First-principles data

1. NbSi2C3 in P3m1, #156, -2.4% biaxial strain in the (11-20) plane: PET-OMat-S (machine-learned potential) V/N 11.4 Å3/atom